Calculated properties

With HSE06, we obtain for the As_Sb defect (next to 2 Ga and 2 In) in monoclinic InGa₄P₂Sb₃ (No. 8) (1-in-9 replacement) an energy of substitution of -0.47 eV.

With r2SCAN+D3(BJ), we obtain for the Al_B defect in rhombohedral molybdenum triboride (No. 166) (1-in-24 replacement) an energy of substitution of 3.33 eV.

Calculations on Ta substituting for Ti in Ti4CrGa3 (I4/mmm) (1 in 16) with HSE06 yield an energy of substitution of 0.88 eV.

With r2SCAN, we obtain for the Ga_Ge defect in orthorhombic Ag₂GeSiTe₄ (No. 42) (1-in-4 replacement) an energy of substitution of -0.47 eV.

Calculations on the Bi_Ge defect in tetragonal GeSi₇ (No. 115) (1-in-4 replacement) with optB88-vdW (remark: doubtful: it includes the strain energy of another functional's geometry) yield an energy of substitution of 1.75 eV.

With r2SCAN+SOC, we obtain for the As_Sn defect in cubic Rh₆SnSb (No. 225) (1-in-4 replacement) (remark: doubtful: it includes the strain energy of another functional's geometry) an energy of substitution of 0.25 eV.

With r2SCAN+SOC, we obtain for La substituting for Ca in Ca2Pt3CuGa4 (P-4m2) (1 in 8) (remark: doubtful: it includes the strain energy of another functional's geometry) an energy of substitution of -0.65 eV.

With HSE06, we obtain for the Ge_Sn defect (site 3 of 3) in orthorhombic Ca₂AgZn₃Sn₄ (No. 21) (1-in-12 replacement) (remark: doubtful: it includes the strain energy of another functional's geometry) an energy of substitution of -0.01 eV.

With HSE06, we obtain for the Zn_Al defect in rhombohedral TiMo₅Al₂ (No. 166) (1-in-8 replacement) (remark: doubtful: it includes the strain energy of another functional's geometry) an energy of substitution of 1.20 eV.

With r2SCAN+SOC, we obtain for the Ge_Si defect (next to 1 Ir, 4 Ni and 4 Pd) in tetragonal IrPdNi₂Si₂ (No. 99) (1-in-8 replacement) (remark: doubtful: it includes the strain energy of another functional's geometry) an energy of substitution of 0.79 eV.

With r2SCAN, we obtain for the Zr_Ta defect in tetragonal TiTaV₂Ge₂ (No. 99) (1-in-4 replacement) an energy of substitution of -0.82 eV.

Calculations on Ge substituting for Al in VMnFeAl (F-43m) (1 in 8) with SCAN+rVV10 (remark: doubtful: it includes the strain energy of another functional's geometry) yield an energy of substitution of -0.02 eV.

Calculations on the Pb_Ga defect in tetragonal TiCoPdGa (No. 119) (1-in-8 replacement) with r2SCAN+SOC yield an energy of substitution of 2.05 eV.

With PBEsol, we obtain for As substituting for Ge (site 4 of 6) in Ge3Si (P21/m) (1 in 24) an energy of substitution of 0.39 eV.

Calculations on the Pt_Cu defect (next to 10 Cu and 2 Ti) in tetragonal TiCu₈ (No. 139) (1-in-24 replacement) with r2SCAN yield an energy of substitution of -1.42 eV.

With r2SCAN, we obtain for the La_Np defect in monoclinic NpNi₂ (No. 12) (1-in-12 replacement) (remark: doubtful: it includes the strain energy of another functional's geometry) an energy of substitution of -0.62 eV.